Simulation summary

| Crystal | Case | Method | Remark | Result |
|---|---|---|---|---|
| N on O's site in amorphous InGaZnO4 of low density (5.53 g/cm³) | at an O site originally bonded to Ga at 1.90 Å, In at 2.25 Å, In at 2.25 Å, In at 2.32 Å, Fermi level at the conduction band minimum, against ½N2 and ½O2 | r²SCAN | a learned potential made the glass; not checked against measurements, and a related check on crystals missed; one site in one model | formation energy (charge +1) 5.51 eV; formation energy (charge -1) 4.23 eV |
| gaseous GaH2(OtBu) | name: (tert-butoxo)dihydridogallium | binary-encounter-Bethe (BEB) theory on Hartree-Fock orbitals with an ωB97M-V threshold | not checked against measurements | electron-impact ionization rate coefficient (Maxwellian electrons, kT = 2 eV) 2.4e-16 m³/s; electron-impact ionization rate coefficient (Maxwellian electrons, kT = 3 eV) 2.2e-15 m³/s; electron-impact ionization rate coefficient (Maxwellian electrons, kT = 5 eV) 1.7e-14 m³/s; electron-impact ionization rate coefficient (Maxwellian electrons, kT = 10 eV) 9.7e-14 m³/s |
| clean Si0.75Ge0.25(001)-2×1 | band of the antisymmetric Ge-H stretch of GeH3 bonded to Si (one mode per cell) at the reacting site after the step GeH4(g) → GeH3* + H* (at the two atoms of one dimer (bare Si and bare Si)), A_cell = 2.4 nm² | PBEsol | the product may have lower forms | mean length of the stretching bonds 1.536 Å |
| zinc- and titanium-codoped wurtzite AlN, with 25% and 25% of cation sites occupied, respectively | unstressed, disorder represented by a single Al24Zn12Ti12N48 quasirandom cell | r2SCAN+rVV10 | - | mean Born effective charge of N (perpendicular to c) -2.74 e; mean Born effective charge of N (along c) -2.90 e |
| free-standing (100) film of 2 cation layers cut from body-centred tetragonal (P42/mnm) ZnO | indexed with a = 5.5 Å, b = 5.5 Å, c = 3.3 Å, no adsorbates | HSE06 on r2SCAN+rVV10 geometries | not checked against measurements; the k-mesh can miss a band edge | electron affinity (from the bulk band edge, mean of both faces) 4.02 eV |
| hcp Ru(0001)/CrB-type HfAl(001) interface | stacking listed from the bottom, 8:3 coincidence supercell, up to 2% strain, close-packed rows aligned | PBEsol + SOC + Landauer transport | the same calculation in r2SCAN missed its lab check on sharp joins of pure metals; an idealized interface | specific resistance 2.73 fΩ m²; mean electron reflection probability (incident from the lower Ru) 85.8 %; mean electron reflection probability (incident from the upper HfAl) 41.4 %; Landauer conductance per area 0.2326 ×10¹⁵ S/m² |
| polar orthorhombic (Pca21) ZrO2 with Ti on 6.25% of the cation sites | clamped to the polar phase's (111) plane at +1% biaxial strain, in its own lowest orientation, one quasi-random Zr30Ti2O64 cell | HSE06 on r2SCAN+rVV10 geometries | not checked against measurements | energy relative to the polar Pca21 film 0.0 meV per formula unit |
| hydrogen-passivated silicon (110) surface outside the reaction site | reaction C2H2(g) → C2H2* (addition to dangling bonds; one C atom bonds to each site) at two top atoms that surface each other across a trough (bare Si and bare Si), lateral cell area of 1.25 nm² | r2SCAN+rVV10 | - | C-Si distance at the transition state (a bond that the reaction forms, shorter of two) 2.71 Å; C-Si distance at the transition state (a bond that the reaction forms, longer of two) 5.04 Å; lower bound on the transition state's imaginary frequency 184 cm-1 |
| polar Pca2₁ phase of Hf0.5Zr0.5O2 with 6.25 cat.% Gd and compensating vacancies on 1.56% of O sites | (001) film, +1% biaxial strain, one Hf15Zr15Gd2O63 SQS, lowest-barrier unconstrained switching path found, 32 f.u. | r2SCAN+rVV10 | not checked against measurements; the saddle is unconfirmed | switching barrier 28.6 meV per formula unit |
| amorphous Si3N4 surface with 4.3 NH2 nm⁻² and 4.3 NH nm⁻² | MoO2Cl2 adsorbed on a full inhibitor layer of benzenethiol (bound by PhSH + NH2* → C6H5S* + NH3; 3.4 per nm²), less one molecule per cell,, 10 Pa gas pressure, 1.16 nm² cell | transition-state theory on rev-vdW-DF2//r2SCAN+rVV10 | not checked against measurements; one patch of a glass that a learned potential made; the slab has a lower form; with estimated vibrations | log10 of the equilibrium fractional coverage by the intact molecule, ignoring reactions (400 °C) -6.4 |
| a 2-atom Sn cluster on bare MgO(100) | lowest form found, unreacted with the surface | HSE06+D3(BJ)//r2SCAN+rVV10 | the same calculation in r2SCAN+rVV10 missed its lab check; the program warned about an electronic state | binding energy per atom against isolated adatoms (positive if bound) 0.87 eV; energy to detach one atom as an isolated adatom 1.74 eV |
| SrTiO3 crystallized in a perovskite lattice | (111) layer biaxially strained by -2%, P-1 space group, pseudocubic axes a, b, c sorted from shortest to longest | PBEsol on r2SCAN+rVV10 geometries | this method missed its lab check | optical permittivity along a 6.29; optical permittivity along b 6.30; optical permittivity along c 6.28 |
| gaseous CH3OCH3 | - | ωB97X-D3(BJ) | - | dipole moment 1.42 D |
| SiBr2CH3* → CH3* + SiBr2* on the Si-terminated TiSi(210) surface (b < c < a) | - | harmonic transition-state theory on RPBE//rev-vdW-DF2 | - | log10 of the forward rate constant in s⁻¹ (200 °C) -1.3; log10 of the forward rate constant in s⁻¹ (300 °C) 1.1; log10 of the forward rate constant in s⁻¹ (400 °C) 2.9; log10 of the backward rate constant in s⁻¹ (300 °C, per site at unit coverages) 8.9 |
| amorphous HfO2 surface with an OH density of 6.7 nm⁻² | reaction [C2F3O2]* + HfCl4 → Cl* + [C2F3O2]HfCl3* at a full inhibitor layer of CF3COOH (bound by CF3COOH + OH* → C2O2F3* + H2O; 4.2 per nm²), less one molecule per cell,, 10 Pa gas pressure, 1.19 nm² cell | transition-state theory on ωB97M-V//r2SCAN+rVV10 | not checked against measurements; an unconfirmed saddle; one patch of a glass that a learned potential made; the product can fall back, so it assumes a further step that takes 1 s; with estimated vibrations | log10 of the net rate per site in s⁻¹, ignoring competing reactions (150 °C) -6.8; log10 of the net rate per site in s⁻¹, ignoring competing reactions (250 °C) -8.2; log10 of the net rate per site in s⁻¹, ignoring competing reactions (350 °C) -9.2 |
| insertion reaction SiH(CH3)3 + SiH2 → CH3Si(CH3)2SiH3 in the gas phase | - | ωB97M-V//ωB97X-D3(BJ) | this method missed its lab check on activation energies; a lower saddle may exist | activation enthalpy at 298 K (from separated reactants, singlet path) -60.4 kJ/mol |